Calculated properties

1. L12 Pt$_3$In, under biaxial strain of +0.8% in the (111) plane: HISS electronic density of states near the Fermi level (within about 0.2 eV) 0.538 states/eV per atom, mean Fermi speed 5.256 10⁵ m/s, E$_{strained}$ − E$_{unstrained}$ 2.165 meV atom⁻¹, half-trace of the in-plane stress tensor (compression negative) 2.667 GPa
2. Ag3In in Pmm2: MS-B86bl (remark: doubtful: the k-mesh, or the interpolation on it, may be too coarse) electronic density of states near the Fermi level (within about 0.2 eV) 0.271 states/eV per atom
3. BaCuGaGe2 in I-4m2, on the lattice of BaAgGaGe2: AM05 electronic density of states near the Fermi level (within about 0.2 eV) 0.337 states/eV per atom
4. MoCu4Al3 in P4/mmm: DFT (PBEsol) electronic density of states near the Fermi level (within about 0.2 eV) 0.548 states/eV per atom, isotropic shear modulus μ (Hill approximation) 51.73 GPa, isotropic Young's modulus in the Voigt–Reuss–Hill (VRH) scheme 139.7 GPa, elastic constant C$_{11}$ 243.2 GPa, elastic constant C$_{12}$ 82.09 GPa, elastic constant C$_{13}$ 145.5 GPa